First-principles data

Crystal; Space group; System; Theory; Result
orthorhombic LuNO2Ti; #74; -; B1WC; "theoretical smallest direct gap 1.340 eV; median energy of the optical transitions 6.196 eV"
rhombohedral AuS2Sc; #166; -; SCAN+rVV10; theoretical band gap 1.0 eV
tetragonal carbon dioxide; #136; -; HSE06+D3; mean electron mass 0.71 m_e
rhombohedral COTe; #160; under 1 GPa; HSE06+D3; volume 26 Å³/atom